Computed values

Al2O7V2(001) surface (C2/c), 14.5 Å film by GGA-PBEsol => E_vac − E_F 4.92 eV
PdZrWSe6, sheet by r²SCAN (remark: doubtful) => E_vac − E_F 5.65 eV
AsBaSc(101) surface (P4/nmm), 11.9 Å film by optB88-vdW => E_vac − E_F 2.46 eV
Fe4ZnGa (C2/m), (100) surface, 7.0 Å film by GGA-PBEsol (remark: doubtful: the cells may differ in a second way, such as a distortion that only some of them made, so their differences needn't come from the stated change) => E_vac − E_F 4.72 eV
Cu2Si2Yb(100) surface (I4/mmm), 5.9 Å film by r²SCAN+SOC (remark: doubtful) => E_vac − E_F 4.26 eV
HfN, (11-20)-oriented film, about 8 Å thick, with Zr for the outermost Hf by HSE06 => E_vac − E_F 3.31 eV
La3Zn2 (I4/mmm), (101) surface, 3.7 Å film by HSE06 => E_vac − E_F 2.76 eV
TiNi5, (010) film, about 10 Å thick, with Pd for the outermost Ni by optB86b-vdW => E_vac − E_F 4.91 eV
MnSb2(111) surface (Pa-3), 11.2 Å film by vdW-DF-cx => E_vac − E_F 4.44 eV
GaPdY(001) surface (Pnma), 7.5 Å film by r²SCAN => E_vac − E_F 3.18 eV
Mg7Sn(100) surface (I4/mmm), 11.2 Å film by r²SCAN => E_vac − E_F 3.82 eV
Co3TaTi2(101) surface (P4/mmm), 8.2 Å film by HSE06 => E_vac − E_F 3.68 eV
Ge2LaMgPd2(10-10) surface (P-3m1), 15.0 Å film by r²SCAN => E_vac − E_F 4.38 eV
L21 AlMn2Ti(110) surface, 10.4 Å film by GGA-PBEsol (remark: doubtful) => E_vac − E_F 4.67 eV
CaMgYZn(110) surface (F-43m), 10.4 Å film by GGA-PBEsol => E_vac − E_F 3.49 eV
GaLaRh, (10-10)-oriented film, about 12 Å thick (on the ordered crystal's own axes) by rev-vdW-DF2 => E_vac − E_F 2.91 eV
AuBiTe(001) surface (P213), 13.8 Å film by HSE12s => E_vac − E_F 4.38 eV
NbRu2Ti(110) surface (P4/mmm), 8.6 Å film by r²SCAN => E_vac − E_F 4.47 eV
GaInLaY(110) surface (F-43m), 5.3 Å film by r²SCAN+SOC => E_vac − E_F 3.10 eV
Heusler GaNi2Ti(110) surface (Fm-3m), 4.1 Å film by r²SCAN => E_vac − E_F 4.35 eV
BaPd2Sb2 (P4/nmm), (100) surface, 4.7 Å film by HSE06 => E_vac − E_F 3.53 eV
ReS4Zr, neutral Re-on-Zr antisite in a sheet, 36-atom cell by r²SCAN+SOC => E_vac − E_F 5.72 eV
Hf3P(010) surface (Cmcm), 15.4 Å film by SOGGA => E_vac − E_F 4.01 eV
Au5Pd4(100) surface (I4/mmm), 8.5 Å film by LDA (remark: doubtful) => E_vac − E_F 5.29 eV